First-principles data

Calculations on a niobium-for-silicon substitution in cubic perovskite strontium metasilicate (25% Nb-doped) with OFR2 yield a net spin moment of the cell of 1 μB and a largest spin moment on one atom of 0.732 μB.
Calculations on a silicon-for-arsenic substitution (site 3 of 5) in monoclinic In$_3$Al$_3$PAs$_5$ (No. 6) (1-in-10 replacement) with r2SCAN+rVV10 (remark: doubtful: the moment doesn't fit the electron count, so bands are partly filled on this k-mesh) yield a net spin moment of the cell of 0.555 μB and a largest spin moment on one atom of 0.120 μB.
With PBEsol+SOC, we obtain for a barium-for-cesium substitution (site 1 of 2) in rhombohedral Cs$_3$RhF$_6$ (No. 148) (1-in-9 replacement) a net spin moment of the cell of 1.002 μB, a largest spin moment on one atom of 0.383 μB and a largest orbital moment on one atom, in size of 0.039 μB.
With optPBE-vdW, we obtain for a neutral vacancy on the fluorine sublattice in orthorhombic Rb$_2$PdF$_2$Cl$_2$ (No. 25) (supercell of 28 atoms) a net spin moment of the cell of 0.999 μB and a largest spin moment on one atom of 0.582 μB.
Calculations on a silver-for-magnesium substitution in cubic Sr$_2$MgSO$_6$ (No. 225) (1-in-4 replacement) with PBEsol+D3(BJ) (remark: doubtful) yield a net spin moment of the cell of 0.091 μB and a largest spin moment on one atom of 0.007 μB.
With DFT-PBEsol, we obtain for Al substituting for Y (site 2 of 2) in Gd3YO6 (R-3) (1 in 4) a net spin moment of the cell of 84 μB and a largest spin moment on one atom of 6.850 μB.
Calculations on N substituting for O in KAlC2O6 (R-3) (4.17% N) with DFT-r2SCAN yield a net spin moment of the cell of 1 μB and a largest spin moment on one atom of 0.460 μB.
Calculations on a neutral vacancy on the molybdenum sublattice in trigonal rubidium indium molybdate (RbInMo$_2$O$_8$) (No. 164) (supercell of 36 atoms) with DFT (LDA) yield a net spin moment of the cell of 6 μB and a largest spin moment on one atom of 1.817 μB.
With mTASK, we obtain for a neutral native yttrium interstitial in rhombohedral Y$_3$AlO$_6$ (No. 148) (supercell of 40 atoms) a net spin moment of the cell of 1 μB and a largest spin moment on one atom of 0.183 μB.
Calculations on a sulfur-for-iodine substitution in trigonal Bi$_2$Se$_2$ClI (No. 156) (1-in-4 replacement) with PBEsol+D3(BJ) yield a net spin moment of the cell of 0.939 μB and a largest spin moment on one atom of 0.143 μB.
Calculations on a nickel-for-aluminum substitution in gahnite (zinc aluminate) (1-in-16 replacement) with r2SCAN+rVV10 yield a net spin moment of the cell of 1 μB and a largest spin moment on one atom of 0.953 μB.
Calculations on a lead-for-gallium substitution (site 2 of 4) in trigonal In$_2$Ga$_4$P$_5$As (No. 156) (1-in-16 replacement) with optB88-vdW (remark: doubtful: the moment doesn't fit the electron count, so bands are partly filled on this k-mesh) yield a net spin moment of the cell of 0.556 μB and a largest spin moment on one atom of 0.087 μB.